First-principles data

## Tl2Y2S3O (Pm), -2% biaxial strain in the (001) plane
HSE06@PBE results
calculated smallest valence-to-conduction band gap at the same k-point: 2.437 eV

## PdPtNa₄C₄ (P3̄m1, trigonal)
DFT (PBEsol) results
calculated smallest valence-to-conduction band gap at the same k-point: 0.533 eV

## NbAlO₄ (Cmmm, orthorhombic)
GW (G₀W₀@PBE) results
calculated smallest valence-to-conduction band gap at the same k-point: 3.027 eV

## wurtzite ZnS, uniaxial strain ∥ [0001]: -0.5%
HSE06@PBE results
calculated smallest valence-to-conduction band gap at the same k-point: 3.246 eV
expt.: unstrained ZnS (2H, P63mc): band gap 3.91 eV (2 K, gap at Gamma)